First-principles data

Within revTPSS, Sr2TiPbO6 (Fm-3m) (remark: doubtful: it includes the strain energy of another functional's geometry) is found to have a heat of formation of -2.42 eV per atom.
Within GGA-PBEsol, Al2AsPO8 (I-4) (biaxially strained by -1.2% in the (001) plane) is found to have a strain energy per atom of 0.815 meV atom⁻¹ and a mean biaxial stress (tension positive) of -0.387 GPa.